Computed values

Q: What does DFT-r2SCAN give for an H atom (of a hydroxyl; nearest O at 0.963 and 2.53 Å; its O has In at 2.12 Å (which has 6 O), In at 2.12 Å (6 O)) at an O vacancy holding two H (charge +2; as one H on metal and a hydroxyl; the missing O was bonded to 2 Ga and 1 Zn; nearest metals Ga at 1.8 Å, Ga at 1.9 Å, Zn at 2.5 Å, Zn at 3.9 Å and Ga at 3.9 Å) in InGaZnO4 with an amorphous structure (remark: such values missed their lab check, which had only other elements; a learned potential made the glass)?
A: The ²H quadrupolar coupling constant (C_Q) is 0.311 MHz and the quadrupole asymmetry parameter η is 0.07.